DFT results

| crystal | symmetry | system | theory | result |
|---|---|---|---|---|
| CoRhGa2 | Fm-3m | - | r²SCAN + spin-orbit coupling | magnetocrystalline anisotropy energy per unit volume -0.53 MJ/m³; E_MAE -0.17 meV per magnetic atom |
| TiVMn2 | Fm-3m | - | DFT (r2SCAN) | average net Bader charge per Ti atom 1.14 e; average net Bader charge per V atom 0.60 e; average net Bader charge per Mn atom -0.87 e |
| Y4Ir3Ag | P4/mmm | iridium-193 Mössbauer spectra | DFT (r2SCAN) | average isomer shift relative to Ir metal 1.58 mm/s |
| NbW2 | I4/mmm | - | DFT (r2SCAN) | main component V_zz of the EFG tensor at Nb 0.92 ×10²¹ V/m²; asymmetry parameter of the electric field gradient at Nb 0.00; Nb quadrupolar coupling constant C_Q (absolute value) 7.09 MHz; highest Nb NQR frequency 1.18 MHz; main component V_zz of the EFG tensor at W -0.47 ×10²¹ V/m²; asymmetry parameter of the electric field gradient at W 0.00 |
| Rb3La3NpO8 | R-3m | - | DFT (r2SCAN) | conduction-band density-of-states effective mass 4.5 m₀; N_c at room temperature 2.4e+20 per cm³; energy difference from the first conduction band to the next with the same spin 0.02 eV; separation between the spin-up and spin-down conduction band minima 0.40 eV; hole effective mass m_p* 22 m₀; hole density-of-states effective mass 16 m₀ |
| MgNi2P | Pnma | - | DFT (r2SCAN) | resistivity × MFP, worst axis 40.1 ×10⁻¹⁶ Ω m² |
| HfCu2P2 | P-3m1 | - | DFT (r2SCAN) | reflectance at a wavelength of 450 nm 45 %; reflectance at a wavelength of 550 nm 43 %; reflectance at a wavelength of 633 nm 42 %; reflectance at a wavelength of 650 nm 42 % |
| AgBi2InS5 | Cmc21 | - | DFT (r2SCAN) | K/μ 2.68; v_l 3.11 km/s; transverse elastic wave velocity v_t 1.55 km/s; mean acoustic wave velocity 1.74 km/s; Debye characteristic temperature 179 K; theoretical minimum κ_L 0.41 W/m·K |